First-principles data

epsilon-Cu₃Sn [Pmmn], biaxially strained by +2.4% in the (001) plane by PBE -> density of states within about 0.2 eV of the Fermi level 0.264 states/eV per atom, energy relative to the unstrained cell 5.770 meV/atom, mean in-plane stress, positive in tension 2.628 GPa
bismuth telluride [R3̄m], biaxially strained by +1.2% in the (0001) plane by PBE+D3 -> energy relative to the unstrained cell 1.972 meV/atom, mean in-plane stress, positive in tension 0.749 GPa
Pb₂TiSnO₆ [I4mm] by LDA -> mean electron effective mass 0.31 m_e
Ag₂ZnSiSe₄ [P3̄m1] by PBE+D3(BJ) -> lattice constant a 3.638 Å, lattice constant c 15.55 Å, density 5.825 g/cm³, mean distance to the nearest neighbour 2.480 Å